Formula & Symmetry & System & Theory & Remark & Result \\
\hline
orthorhombic Y$_4$SiTe$_3$ & #65 & - & r²SCAN & - & ΔH$_f$ -1.48 eV per atom \\
ErNO$_{4}$ & Aem2, no. 39 & - & r²SCAN & 4f moments left out & total magnetic moment per atom 0.00 μB per atom \\
tetragonal Cd$_2$SnGeP$_4$ & #82 & - & r²SCANh & - & volume 23.8 Å³/atom \\
Sr2Sc2(B2O5)(BO3)2 & P-1 & - & r²SCAN+rVV10 & - & G 53 GPa; E 138 GPa \\
tetragonal LaMn$_2$Si$_2$ & #139 & - & r²SCAN & - & calculated energy band gap 0.00 eV \\
Pb2Bi2O2S3 & C2/m & - & r²SCAN+rVV10 & - & ΔH$_f$ -0.89 eV per atom \\
Gd2ICl5 & Pm & - & Boltzmann equation in the hybrid HSE06+D3 & without scattering by spins & ratio of κ$_L$ along the most conductive direction to that along the least conductive at 300 K (Boltzmann transport, HSE06) 2.89; HSE06-BTE phonon thermal conductivity at 300 K, minimised over all directions 0.72 W m-1 K-1; Tr(κ$_{ph}$)/3 at 300 K at the HSE06 level 1.28 W m-1 K-1 \\
monoclinic Zr$_2$RhCu & #11 & - & r²SCAN+rVV10, from the Fermi surface & - & mean plasma frequency 2.98 eV \\
BaHg2Tl2 & P42/mnm & - & Meep, on r²SCAN+rVV10 & - & polarization extinction ratio (PER) of the wire grid at 248 nm 12.9 dB; wire-grid transmittance T at λ = 248 nm 41 % \\
HfGe2O6 & P-31m & gap: G0W0 & the Bethe-Salpeter equation (on r²SCAN's bands, from G0W0's gap) & - & calculated first bright exciton energy (based on the G0W0 gap) 6.05 eV \\
Zr2SnSi3 & Pmmn & - & the Boltzmann equation for a metal (r²SCAN, scaled by Ziman's formula, with PBEsol's spin-orbit correction) & - & r2SCAN Ziman electron-phonon resistivity at 77 K, SOC-corrected where applicable 3.26 μΩ-cm \\
LaCrSbO6 & Cc & - & r²SCANh & - & volume 13.2 Å³/atom \\